Calculated properties

| Formula | Space group | System | Functional | Remark | E_f [eV] |
|---|---|---|---|---|---|
| La6P3As2Bi | C2/m | neutral Bi interstitial (Bi(i)), 36-atom supercell, elemental reference states | HSE06 | doubtful: it includes the strain energy of another functional's geometry | 2.58 |
| SrAl | Cmcm | neutral O interstitial defect (O(i)), 32-site supercell, μ_Al at the Al-rich limit | r²SCAN+D3(BJ)-ATM | - | -5.33 |
| TaMnTe2 | - | neutral Te-on-Mn antisite in a sheet, 32-atom cell, from the pure elements | r2SCAN | doubtful: it includes the strain energy of another functional's geometry | 2.02 |
| La3IrAu | Cmcm | neutral Ir vacancy, 30-atom cell, from the pure elements | r2SCAN | - | 2.42 |
| ScPt9Sn2 | P4/mmm | neutral Pt vacancy (VPt) (site 4 of 4), 24-atom supercell, elemental reference states | r2SCAN | - | 1.25 |
| SrMg5 | P4/mmm | neutral Sr vacancy, 54-atom cell, Mg-rich | PET-MAD-S 1.6 (machine-learned potential) | - | 1.30 |
| CaPdCd | Pnma | neutral antisite Pd on the Cd sublattice (PdCd), 24-atom supercell, elemental reference states | r²SCAN+D3(BJ) | - | 0.09 |
| In2Al2AsSb3 | Pm | neutral In vacancy (VIn) (next to 4 Sb), 32-atom supercell, elemental reference states | PBEsol | - | 1.86 |
| Zr3Ti4NiSi8 | Pm | neutral Si vacancy (VSi) (site 1 of 8), 32-atom supercell, elemental reference states | HSE06 | doubtful: it includes the strain energy of another functional's geometry | 3.15 |
| Cs2NaVF6 | R-3m | neutral F vacancy (Vac(F)) (site 1 of 2), 40-atom supercell, elemental reference states | r2SCAN | doubtful: the run may have ended in a false, metastable or unconverged electronic or spin state | 4.74 |
| RbLiBr2 | Immm | neutral Li vacancy (VLi), 40-atom supercell, elemental reference states | r2SCAN | - | 4.42 |
| Pt8Ag | I4/mmm | neutral Pt vacancy (VPt) (next to 2 Ag and 8 Pt), 27-site supercell, μ_Pt at the Pt-rich limit | HSE06 | doubtful: it includes the strain energy of another functional's geometry | 0.96 |
| TaCu2Al | P4mm | neutral antisite Ta on the Al sublattice (TaAl), 32-atom supercell, elemental reference states | r2SCAN | - | 1.06 |
| WCr2PtN | P4/mmm | neutral C interstitial defect (C(i)), 40-atom supercell, elemental reference states | r2SCAN | doubtful: it includes the strain energy of another functional's geometry | 2.35 |
| Mg2Cd2Se3Te | R3m | neutral Cd vacancy (VCd) (next to 4 Se), 32-atom supercell, elemental reference states | r²SCAN+D3(BJ)-ATM | doubtful: it includes the strain energy of another functional's geometry | 3.78 |
| Pt5S4Se3Te3 | P3m1 | neutral Te-on-Se antisite (site 1 of 3), 45-atom cell, from the pure elements | PET-OMat-S (machine-learned potential) | doubtful: it includes the strain energy of another functional's geometry | 0.28 |
| LaHf2Ir2 | I4/mmm | neutral Ir vacancy (VIr), 25-atom supercell, elemental reference states | PBEsol | - | 3.93 |
| Ti2TaMo2 | R-3m | neutral Ti vacancy (VTi), 35-atom supercell, elemental reference states | HSE06 | doubtful: it includes the strain energy of another functional's geometry | 3.49 |
| SrAg8Ga4 | C2/m | neutral Ga vacancy, 26-atom cell, from the pure elements | rev-vdW-DF2 | doubtful: it includes the strain energy of another functional's geometry | 0.65 |
| V3Mn2Al2 | R-3m | neutral antisite Mn on the Al sublattice (Mn(Al)), 28-atom supercell, elemental reference states | PBEsol | - | 0.45 |
| SnGe3Si6 | Cm | neutral Si vacancy (VSi) (site 6 of 6), 30-atom supercell, elemental reference states | PBEsol | doubtful | 2.45 |
| Ga3Al3N4As2 | P3m1 | neutral As vacancy (VAs) (next to 3 Al and 1 Ga), 36-atom supercell, elemental reference states | r²SCAN+SOC | - | -0.60 |
| TiNi2Si6 | P-3m1 | neutral Si vacancy (VSi) (next to 1 Ni, 3 Si and 3 Ti), 36-atom supercell, elemental reference states | PBEsol | - | 1.34 |
| CrPd14Ga | P4/mmm | neutral B interstitial defect (B(i)), 32-atom supercell, elemental reference states | PET-OMat-S (machine-learned potential) | - | -1.07 |